W<sub>3</sub>Mo<sub>2</sub> in Fmmm, orthorhombic, ε = +1.5% along [001], all other strain components zero / EAM (force field) / strain energy: 5.363 meV/atom / uniaxial stress (tension positive): 7.125 GPa
SnS in Imm2, +1% uniaxial strain along [001] / rev-vdW-DF2 / first-shell Sn bond distance (max.): 2.941 Å / average Poisson strain: -0.300 %
Mn<sub>2</sub>PbAl in P4/mmm, tetragonal / DFT (PBEsol) (remark: without LO-TO splitting) / highest Γ-point phonon frequency: 309 1/cm
LiZnSeH in R-3m, rhombohedral / DFT (r2SCAN) / m<sub>e</sub>*: 0.51 m₀
wolframite-type scandium orthotantalate, under uniaxial strain of +2.4% in the [010] direction / AM05 / computed minimum direct energy gap: 4.094 eV
GdI3O9 in P21/c / DFT (PBEsol) / net magnetic moment μ: 0.54 μ_B/atom
FeCoRuGe in R3m, rhombohedral / HISS (remark: doubtful: it includes the strain energy of another functional's geometry) / energy measured from that of the P3m1 ordering with an unlike-pair fraction of 33%: -15.62 meV/atom
C2H4S2 in Pna21, +0.75% shear strain between [010] and [100] / HSE06+D3 / mean nearest-neighbour (NN) spacing: 1.274 Å / shortest C nearest-neighbour distance: 1.088 Å / first-shell C bond distance (max.): 1.715 Å
TlCu<sub>2</sub>InCl<sub>6</sub> in R-3, rhombohedral, ε = -2.25% along [11-20], all other strain components zero / GW (G0W0 from r2SCAN) / computed minimum direct energy gap: 2.797 eV
Co7Ag in Fm-3m / hybrid DFT (HSE06) / atomic volume: 12.8 Å³ per atom
barium squarate (BaC<sub>4</sub>O<sub>4</sub>) in I4<sub>1</sub>/amd, tetragonal / MS0 (remark: doubtful) / m<sub>e</sub>*: 5.02 m₀
Sn8Bi2AsP3 in Pm / HSEsol+SOC / computed band gap: 0.00 eV
Zn<sub>2</sub>CrS<sub>4</sub> in Ama2, orthorhombic / r2SCAN+rVV10 (remark: doubtful: it includes the strain energy of another functional's geometry) / relative energy vs. I-42m ordering: 132.4 meV/atom
LaSn<sub>2</sub>BiO<sub>6</sub> in R-3, rhombohedral / DFT (r2SCAN) / cell parameter a: 6.422 Å / cell parameter along the c axis: 14.01 Å / mass per unit volume: 6.784 g cm⁻³ / mean nearest-neighbour (NN) spacing: 2.177 Å / shortest Sn nearest-neighbour distance: 2.236 Å / first-shell Sn bond distance (max.): 2.236 Å
PtAgRu6 in P2/m, on the lattice of CoAgRu6 / DFT (r2SCAN) / bulk modulus: 316 GPa
Ag<sub>6</sub>CdGa in P4/mmm, tetragonal / WC / E<sub>form</sub>: -0.06 eV atom⁻¹